Computed values

According to DFT-PBE, potassium metaantimonate (KSbO₃) in R3̄ has an E_form of -1.57 eV/atom.
At the PET-OMAD-S (machine-learned potential) level, a two-dimensional (2D) nanosheet of Mo₃S₅Se shows an E_form of -0.92 eV/atom.